First-principles data

Within HSE06-D3(BJ)//r2SCAN+rVV10, the reaction SiHCl3(g) → SiHCl2* + Cl* (dissociative adsorption) at the two atoms of one dimer (bare Si and bare Si) on H-terminated Si(001)-(2×1) apart from the reaction site, with one subsurface Ge atom directly below the reaction site (2.36 nm² cell) (remark: not checked against measurements) is found to have an adsorption energy of the reactant before it reacts (negative values mean binding) of -0.49 eV and a reaction energy relative to the separated reactants of -2.62 eV.
The reaction Si3H8(g) → SiH(SiH3)2* + H* (dissociative adsorption) at the two atoms of one dimer (bare Ge and bare Ge) on otherwise H-passivated Ge(001)-2×1 surface (2.56 nm² cell) was studied in RPBE//r2SCAN+rVV10 (remark: not checked against measurements), where its adsorption energy of the reactant before it reacts (negative values mean binding) equals 0.40 eV and its reaction energy relative to the separated reactants equals -0.86 eV.
Within r2SCAN+rVV10, the etch step (*O)SnF3 + HCl(g) → *OH + SnClF3(g) (HCl breaking the last Sn-O back bond; once the site has reacted with 2 HF; Sn in place of the reacting Si atom; the site also has a dative bond to *OH) on OH-terminated SiO2(101) (α-cristobalite, single silanols, 4.9 OH nm⁻²) (1.63 nm² cell) (remark: not checked against measurements) is found to have a ΔE_ads prior to reaction (< 0 when bound) of -0.46 eV, a ΣE(isolated products) − ΣE(isolated reactants) of 0.71 eV and a ΔE_rxn (separated reactants → separated products, best site found) of 0.61 eV.
Within RPBE//r2SCAN+rVV10, the etch step (*Si)3SiH + HCl(g) → (*Si)2SiHCl + *SiH (HCl breaking the Si-Si back bond) on Si(111) with one H bonded to every outermost Si atom (1.15 nm² cell) (remark: not checked against measurements) is found to have a ΔE_ads before reaction (negative if bound) of 0.04 eV and a reaction energy from the separated reactants to the product of 0.54 eV.
The reaction Ru(EtCp)2 → C14H17Ru* + H* (dissociative adsorption) on Ru(0001), with a quarter layer of O in hcp hollows (2×2) (1.01 nm² cell) was studied in r2SCAN+rVV10 (remark: not checked against measurements), where its adsorption energy of the reactant before it reacts (negative values mean binding) equals -1.56 eV, its reaction energy relative to the separated reactants equals -0.79 eV and its energy of the product at the best site found, relative to the separated reactants equals -0.96 eV.
Within HSE06-D3(BJ)//r2SCAN+rVV10 with a ωB97M-V cluster correction, the etch step (*N)2(*NH)SiF + HF(g) → (*N)(*NH)SiF2 + *NH (HF breaking the Si-N back bond (to *N)) on β-Si3N4(0001) (OH: 6.0 nm⁻², NH: 6.0 nm⁻²) (1.50 nm² cell) (remark: not checked against measurements; the surface is metastable, as it has a lower form) is found to have a ΔE_ads prior to reaction (< 0 when bound) of -0.47 eV and a reaction energy from separated reactants to product of 0.21 eV.
The reaction O-HfCl3* + H2O → O-HfCl2(OH)* + HCl (co-reactant's ligand exchange; following O-H* + HfCl4 → O-HfCl3* + HCl; the grafted Hf is bonded to two O and one OH of the surface) on hydroxylated m-ZrO2(-111) with 4.5 bridging OH groups per nm² (1.33 nm² cell) was studied in ωB97M-V//r2SCAN+rVV10 (remark: not checked against measurements), where its adsorption energy of the reactant before it reacts (negative values mean binding) equals -1.39 eV, its energy change on going from the separated reactants to the separated products equals 0.46 eV and its reaction energy from separated reactants to separated products, best site found equals 0.07 eV.
The reaction CH4(g) + H* → CH3* + H2(g) (exchange with a surface group; the two bonds swap partners) at a surface Si atom at a step's edge on hydrogen-covered (000-1) face of 4H-SiC with bilayer-high surface steps (2.62 nm² cell) was studied in rev-vdW-DF2//r2SCAN+rVV10 (remark: not checked against measurements), where its adsorption energy of the reactant before it reacts (negative values mean binding) equals -0.15 eV, its energy change on going from the separated reactants to the separated products equals 0.35 eV, its pre-desorption reaction energy, from separated reactants to adsorbed products equals 0.29 eV and its energy cost of desorbing the gaseous product from the surface equals 0.05 eV.
The reaction Hf(NMe2)4 → Hf(NMe2)3* + NMe2* (dissociative adsorption) on clean InP(110) (1.47 nm² cell) was studied in rev-vdW-DF2//r2SCAN+rVV10 (remark: not checked against measurements), where its adsorption energy of the reactant before it reacts (negative values mean binding) equals -1.65 eV, its reaction energy relative to the separated reactants equals -0.73 eV and its energy of the product at the best site found, relative to the separated reactants equals -1.13 eV.
Within RPBE//r2SCAN+rVV10, the etch step HF(g) → F (on 1 Al) + H (on 1 O) (HF splitting its H-F bond, starting over Al and O) on uncovered amorphous Al2O3 surface (1.11 nm² cell) (remark: not checked against measurements; one patch of a glass that a learned potential made) is found to have a ΔE_ads before reaction (negative if bound) of -0.47 eV and a reaction energy from the separated reactants to the product of -2.18 eV.
Within r2SCAN+rVV10, the reaction NH3(g) → NH2* + H* (dissociative adsorption; NH2 goes to the Ga adatom and H to the N rest atom) at an adatom and the nearest rest atom (bare Ga and bare N) on clean GaN(000-1)-2×2 with Ga adatoms (1.05 nm² cell) (remark: not checked against measurements) is found to have an adsorption energy of the reactant before it reacts (negative values mean binding) of -1.48 eV and a reaction energy relative to the separated reactants of -2.85 eV.